Computed values

Within LAK on r2SCAN geometries, the 18 Zn atoms in amorphous In-Ga-Zn-O (In:Ga:Zn = 1:2:1) (defect-free, quenched sample 8) (remark: such values missed their lab check; a learned potential made the glass) is found to have an all-site mean magnitude of C_Q (eQV_zz/h) for ⁶⁷Zn of 27.0 MHz, a site-averaged magnitude of the ⁶⁷Zn NMR quadrupolar coupling C_Q (14 sites with 4 O in the first coordination shell) of 26.5 MHz and a site-averaged magnitude of the ⁶⁷Zn NMR quadrupolar coupling C_Q (3 sites with 5 O in the first coordination shell) of 19.9 MHz.
Within LAK on r2SCAN geometries, the 48 Zn atoms in amorphous In-Zn oxide (In:Zn = 1:2) (defect-free, quenched sample 3) (remark: such values missed their lab check; a learned potential made the glass) is found to have an all-site mean magnitude of C_Q (eQV_zz/h) for ⁶⁷Zn of 20.5 MHz, a site-averaged magnitude of the ⁶⁷Zn NMR quadrupolar coupling C_Q (39 sites with 4 O in the first coordination shell) of 21.0 MHz and a site-averaged magnitude of the ⁶⁷Zn NMR quadrupolar coupling C_Q (8 sites with 5 O in the first coordination shell) of 19.3 MHz.
Within LAK on r2SCAN geometries, the 14 Zn atoms in amorphous In-Ga-Zn oxide (In:Ga:Zn = 3:1:1) (defect-free, quenched sample 6) (remark: such values missed their lab check; a learned potential made the glass) is found to have an all-site mean magnitude of C_Q (eQV_zz/h) for ⁶⁷Zn of 21.4 MHz and a site-averaged magnitude of the ⁶⁷Zn NMR quadrupolar coupling C_Q (11 sites with 4 O in the first coordination shell) of 18.9 MHz.
The 36 Zn atoms in amorphous In-Ga-Zn-O (In:Ga:Zn = 2:1:3) (defect-free, quenched sample 6) was studied in LAK on r2SCAN geometries (remark: such values missed their lab check; a learned potential made the glass), where its all-site mean magnitude of C_Q (eQV_zz/h) for ⁶⁷Zn equals 21.7 MHz, its site-averaged magnitude of the ⁶⁷Zn NMR quadrupolar coupling C_Q (26 sites with 4 O in the first coordination shell) equals 22.4 MHz and its site-averaged magnitude of the ⁶⁷Zn NMR quadrupolar coupling C_Q (10 sites with 5 O in the first coordination shell) equals 19.8 MHz.
Within LAK on r2SCAN geometries, the 12 Zn atoms in amorphous In-Ga-Zn oxide (In:Ga:Zn = 3:2:1) (defect-free, quenched sample 4) (remark: such values missed their lab check; a learned potential made the glass) is found to have an all-site mean magnitude of C_Q (eQV_zz/h) for ⁶⁷Zn of 20.8 MHz, a site-averaged magnitude of the ⁶⁷Zn NMR quadrupolar coupling C_Q (7 sites with 4 O in the first coordination shell) of 25.0 MHz and a site-averaged magnitude of the ⁶⁷Zn NMR quadrupolar coupling C_Q (5 sites with 5 O in the first coordination shell) of 15.0 MHz.
Within HSE06 on r2SCAN geometries, amorphous In-Ga-Zn oxide (In:Ga:Zn = 1:1:4) (defect-free) (remark: such values missed their lab check; a learned potential made the glass) is found to have a maximum mean magnitude of the ⁶⁷Zn nuclear quadrupole coupling constant C_Q over 6 quenched samples of 22.9 MHz, a 1σ configurational spread of the mean ⁶⁷Zn quadrupole coupling magnitude C_Q among 6 quenched configurations of 1.6 MHz, an average magnitude of the ⁷¹Ga quadrupole coupling constant C_Q, mean of 6 quenched samples of 15.1 MHz, a mean size of the quadrupole coupling C_Q of ⁷¹Ga, lowest of 6 quenched samples of 12.5 MHz, a gallium-71 mean absolute C_Q (max of 6 quenched samples) of 16.3 MHz and a 1σ spread in mean magnitude of C_Q for ⁷¹Ga between 6 independently quenched samples of 1.4 MHz.